First-principles data

Ti2Sc2O7 (space group Fd-3m) / Meep, on r2SCAN with the gap of HSE06 / flat-lens zone efficiency η under 365 nm illumination 86 %
Ti4Sc2O11 (space group Cc) / Meep, on r2SCAN with the gap of HSE06 / flat-lens zone efficiency η under 365 nm illumination 86 %
ordered Hf0.5Ti0.5O2 (space group P21) / Meep, on r2SCAN with the gap of HSE06 / flat-lens zone efficiency η under 365 nm illumination 86 %
Sc2Ti3O9 (space group Cmcm) / Meep, on r2SCAN with the gap of HSE06 / flat-lens zone efficiency η under 365 nm illumination 77 %
Li2Bi2Nb2O9 (space group P-3c1) / Meep, on r2SCAN with the gap of HSE06 / flat-lens zone efficiency η under 365 nm illumination 76 %
NbTaCaO6 (space group Pna21) / Meep, on r2SCAN with the gap of HSE06 / flat-lens zone efficiency η under 365 nm illumination 76 %
BiNbO4 (space group Pnna) / Meep, on r2SCAN with the gap of HSE06 / flat-lens zone efficiency η under 365 nm illumination 86 %